Within GGA-PBEsol, Be substituting for Bi in Bi2Si3O9 (space group P63/m) (1 in 4) is found to have a ΔE_sub of 0.26 eV.

Within GGA-PBEsol, the Sc_Mg[0] defect in Mg2Sc3Ni3 (space group #193) (32-atom cell, from the pure elements) is found to have a formation enthalpy of -0.23 eV.

Within GGA-PBEsol, the (001) face of SrPtH4 (space group #71) (10.5 Å film) is found to have an electron affinity of 4.18 eV.

Within HSE, the (110) face of MnCo3B2 (space group #42) (7.2 Å film) is found to have a net magnetic moment μ of 1.33 μ_B/atom.

Within GGA-PBEsol, the (100) face of ordered Ga0.6Al0.4P (space group #5) (8.6 Å film) is found to have an IP of 4.94 eV.

Within PET-MAD-S 1.6 (machine-learned potential), Sr2Ga6Al7Si (space group #71) (close pair) is found to have a pair binding energy (negative = bound) of 0.226 eV.

Within r²SCAN, LiAg3Ru2O6 (space group #12) is found to have a net magnetic moment μ of 0.33 μ_B/atom.

Within r²SCAN, the Vac_Ge[0] defect (next to 8 Ti and 2 W) in Ti4WGe3 (space group #15) (32-atom cell, from the pure elements) is found to have a formation enthalpy of 3.88 eV.